{"formula": "nickel nitride (Ni₂N)", "sg": "Pbcn", "xc": "HSE03", "atomic volume [A^3/atom]": 9.3}
{"formula": "Pt2CuAgGa4", "sg": "Pm", "xc": "MACE-MPA-0 (machine-learned potential)", "atomic volume [A^3/atom]": 16.7}
{"formula": "L21 TiFe₂Ge", "xc": "DFT (PBEsol)", "polycrystalline longitudinal sound velocity [km/s]": 7.114, "transverse wave speed cT in a polycrystalline solid [km/s]": 4.076, "Debye temperature from elastic constants [K]": 594.7}
{"formula": "Pt-Ni-Pd compound Pt₁₀NiPd", "sg": "C2/m", "xc": "EAM (force field)", "remark": "doubtful: the cells may differ in a second way, such as a distortion that only some of them made, so their differences needn't come from the stated change", "ΔE relative to the Cm configuration [meV/atom]": 41.08}
{"formula": "Ag-Zn-Al compound Ag₂Zn₅Al", "sg": "Pbam", "case": "biaxial ε∥ = +2%, (010) plane", "xc": "DFT (PBEsol)", "density of states within about 0.4 eV of the Fermi energy [states/eV per atom]": 0.294, "average in-plane stress (tensile positive) [GPa]": 2.297}
{"formula": "Zn4TeSSe2", "sg": "Cm", "xc": "r2SCAN meta-GGA", "lattice parameter a [Å]": 13.24, "unit cell dimension b [Å]": 8.066, "c [Å]": 9.613, "theoretical density [g/cm³]": 5.162, "average nearest-neighbor distance [Å]": 2.415, "conventional unit-cell parameter β [°]": 133.5}
{"formula": "ordered In₀.₄Al₀.₆As₀.₆Sb₀.₄", "sg": "Imm2", "case": "biaxial ε∥ = +1%, (001) plane", "xc": "DFT (PBEsol)", "electron effective mass [m_0]": 0.04}
{"formula": "ordered HgS₀.₇₅Se₀.₂₅", "sg": "P3m1", "xc": "HSE06 hybrid DFT", "calculated E_gap [eV]": 0.00}
{"formula": "silver selenide (Ag₂Se)", "sg": "Cmcm", "case": "in the unit cell of Ag₂S", "xc": "r2SCAN meta-GGA", "average nearest-neighbor distance [Å]": 2.532, "average nearest-neighbor distance at the 5-coordinate Se site [Å]": 2.562}
{"formula": "copper selenide (Cu₃Se₂)", "sg": "Cmcm", "xc": "PET-OMat-S (machine-learned potential)", "min. optical phonon freq. at Γ (imag. as negative) [cm^-1]": -89.65}
{"formula": "GdNi2P2", "sg": "I4/mmm", "case": "-1.6% uniaxial strain along [100]", "xc": "PBEsol+DMFT", "remark": "4f levels left out", "calculated E_gap [eV]": 0.00}
{"formula": "LiAgCu₄Ga₂S₈", "sg": "Amm2", "case": "at a pressure of 10 GPa", "xc": "DFT (PBEsol)", "atomic volume [A^3/atom]": 16.8}
{"formula": "Mn-Co-Pd-Ni compound MnCoPd₂Ni₈", "sg": "P1̄", "case": "(001) plane strained biaxially by +2.4%, remaining dimensions unchanged", "xc": "r2SCAN meta-GGA", "calculated E_gap [eV]": 0.00}
{"formula": "Mn-Fe-Al compound MnFe₄Al₃", "sg": "P4/mmm", "case": "+1% [001] uniaxial strain", "xc": "DFT (PBEsol)", "atomic volume [A^3/atom]": 11.2}
{"formula": "CuAlSSe", "sg": "P1", "case": "P1 order with 58% unlike pairs", "xc": "AM05", "calculated E_gap [eV]": 1.35}
{"formula": "yttrium cobalt nickel silicide (Y₂CoNi₄Si₃)", "sg": "P4̄m2", "xc": "AM05", "density of states within about 0.2 eV of the Fermi energy [states/eV per atom]": 0.839, "spin polarisation in the vicinity of the Fermi level [%]": -21.29, "largest atomic spin magnetic moment [μB]": 1.418}
{"formula": "niobium oxide (NbO₂)", "sg": "C2/m", "xc": "LDA (VWN)", "remark": "doubtful: it includes the strain energy of another functional's geometry", "relative total energy (I41/a phase taken as zero) [meV/atom]": 54.20}
{"formula": "Ti2SeS", "sg": "P-3m1", "xc": "r2SCAN meta-GGA", "lattice parameter a [Å]": 3.350, "c [Å]": 26.30, "theoretical density [g/cm³]": 5.374, "average nearest-neighbor distance [Å]": 2.527}
{"formula": "Ti₂GaC MAX phase", "sg": "P6₃/mmc", "xc": "DFT (PBEsol)", "density of states within about 0.2 eV of the Fermi energy [states/eV per atom]": 0.335}
{"formula": "magnesium tantalum oxide (Mg₂Ta₂O₇)", "sg": "Fd3̄m", "xc": "DD-RSH-CAM", "calculated lowest direct bandgap [eV]": 5.173}
{"formula": "ordered Zr₀.₅Ti₀.₅S₂", "sg": "P2/m", "case": "(100) plane strained biaxially by +3%, remaining dimensions unchanged", "xc": "r2SCAN+D3(BJ)", "energy difference ΔE with respect to the unstrained lattice [meV/atom]": 19.17, "average in-plane stress (tensile positive) [GPa]": 4.800}
{"formula": "Cr4Ru", "sg": "I4/m", "case": "-3% biaxial strain in the (100) plane", "xc": "PBEsol+DMFT", "largest local d moment surviving at long times in the paramagnet [μB]": 0.202, "largest instantaneous d-shell magnetic moment [μB]": 1.946, "quasiparticle mass renormalisation": 1.260}
{"formula": "tetrataenite (NiFe)", "measured": "Fe0.5Ni0.5 (alloy, Fm-3m): ordered moment = 2.6 μB (for Fe, neutron diffraction and magnetometry)", "xc": "DFT-LDA", "density of states within about 0.2 eV of the Fermi energy [states/eV per atom]": 0.732, "mean Fermi velocity ⟨vF⟩ [10⁵ m/s]": 4.038, "spin polarisation in the vicinity of the Fermi level [%]": -29.43, "largest atomic spin magnetic moment [μB]": 2.478}
{"formula": "C2HgN2", "sg": "I-42d", "case": "+4.5% shear strain between [110] and [001]", "xc": "EV93", "electron effective mass [m_0]": 1.52}
{"formula": "lanthanum indium silicide (La₃In₃Si)", "sg": "Imm2", "xc": "mBEEF", "remark": "doubtful: the average over energy may be far from the value at the Fermi level itself, and can even change the other way", "density of states within about 0.2 eV of the Fermi energy [states/eV per atom]": 0.753}
{"formula": "strontium lead hafnium oxide (SrPb₂Hf₃O₉)", "sg": "Cmmm", "xc": "MACE-MPA-0 (machine-learned potential)", "heat of formation [eV/atom]": -2.98}
{"formula": "ordered Hf₀.₅Ti₀.₅VGe", "sg": "I4mm", "xc": "DFT (PBEsol)", "density of states within about 0.4 eV of the Fermi energy [states/eV per atom]": 0.621}
{"formula": "BaSc2SnO6", "sg": "P4/mmm", "xc": "optB88-vdW", "remark": "doubtful: it includes the strain energy of another functional's geometry", "heat of formation [eV/atom]": -2.77}
{"formula": "Ga7AlTe3Se5", "sg": "P3m1", "case": "+1.5% biaxial strain in the (0001) plane, other dimensions held", "xc": "MACE-MPA-0+D3(BJ) (machine-learned potential)", "energy difference ΔE with respect to the unstrained lattice [meV/atom]": 3.496, "average in-plane stress (tensile positive) [GPa]": 1.371}
{"formula": "tin telluride (Sn₂Te₃)", "sg": "R3̄m", "case": "biaxial ε∥ = +2.4%, (0001) plane", "xc": "DFT-LDA", "atomic volume [A^3/atom]": 30.6}
{"formula": "PbGe₂SSe₂", "sg": "Imm2", "xc": "r2SCAN meta-GGA", "directionally averaged hole effective mass (harmonic mean) [m_0]": 0.215}
{"formula": "Ta6WMo", "sg": "I4/mmm", "case": "+0.5% biaxial strain in the (110) plane", "xc": "DFT (PBEsol)", "atomic volume [A^3/atom]": 17.1}